Simulation summary

crystal	case	theory	remark	surface formation energy (mean of both faces) [J/m^2]	energy relative to the bulk β (C2/m) phase [meV per cation]	bulk polymorph energy of the parent structure relative to β (C2/m) [meV per cation]	absolute difference in E_vac between the top and bottom surfaces [eV]
unsupported (10-10) slab of corundum-type α-Ga2O3 (space group R-3c) containing 13 cation layers	hkl relative to a 5.0 Å × 5.0 Å × 13.4 Å cell, unpassivated	r2SCAN on r2SCAN+rVV10 geometries	not checked against measurements	1.8	313.5	28.6	0.00